compound & symmetry & case & method & remark & conduction band minimum below the vacuum level [eV] & measured \\
\hline
Si2CGe & Cm, no. 8 & (0 1 0) surface plane, 3.4 Å film & PBEsol+D3(BJ) & - & 4.0 & - \\
Hf3TiSe8 & C2/m & sheet, 2 layers & PBE+D3(BJ) & doubtful: the cells may differ in a second way, such as a distortion that only some of them made, so their differences needn't come from the stated change & 5.2 & - \\
germanium & - & (1 1 1) surface plane, 16.4 Å film, hydrogen-capped & PBE+rVV10L & - & 4.1 & - \\
aluminum nitride & - & (10-10) surface plane, 5.4 Å film & DFT (PBEsol) & - & 3.2 & AlN (P63mc): electron affinity 1.9 eV \\
MgSnAs2 & R3m, no. 160 & (11-20) surface plane, 6.5 Å film & DFT (PBE) & - & 4.9 & - \\
Li3PS2Se2 & P-421m, no. 113 & (1 0 0) surface plane, 15.4 Å film & HSE06@PBE & - & 3.7 & - \\
carbon & Fd-3m, no. 227 & (1 1 1) surface plane, 12.3 Å film, hydrogen-capped & HSE06 hybrid DFT & - & 0.8 & - \\
titanium trichloride & - & 2D sheet & DFT (PBE) & - & 5.2 & - \\